FrAcF4 [P4/mmm]
functional: r²SCAN
formation enthalpy: -3.96 eV/atom